Calculated properties

RPBE predicts that Ba₂B₆O₉(OH)₄ (P2₁) has a lattice parameter a of 7.127 angstrom, a b lattice parameter of 8.896 angstrom, a length of lattice vector c of 8.772 angstrom and a unit cell parameter beta of 101.41 degrees.